Computed values

When the (112̄0) face of NiSnAs₂ [R3m, No. 160] (thickness t = 8.0 Å) is calculated with GGA-PBE, the work function Φ is 4.32 eV.
As measured, TiSi2 (Fddd) has a work function of 3.95 eV. When the (001) face of C54 TiSi₂ (thickness t = 10.6 Å) is calculated with GGA-PBE, the work function Φ is 3.71 eV.